DFT results

According to r²SCAN+rVV10, Co2MnGe(100) (Fm-3m) on PrMg2(100) (Fd-3m) has a work of separation (WoS) of 2.64 J m-2, a minimum interfacial distance of 2.55 Å and a contact potential difference of 1.20 eV. At the r²SCAN+rVV10 level, GeTe(110) (Fm-3m) on ZnTe(110) (F-43m) shows a work of separation (WoS) of 0.61 J m-2, a minimum interfacial distance of 2.73 Å and a potential step due to the interface dipole of -0.16 eV. According to r²SCAN+rVV10, Bi2O2Te(112) (I4/mmm) on RbNdS2(0001) (R-3m) has a work of separation (WoS) of 0.45 J m-2, a minimum interfacial distance of 2.71 Å and a potential step due to the interface dipole of 2.68 eV. According to r²SCAN+rVV10, I4/mmm Sr2ZnN2(001) on R-3m SmSI(0001) has a work of separation (WoS) of 0.40 J m-2, a minimum interfacial distance of 3.38 Å and a potential step due to the interface dipole of -1.99 eV.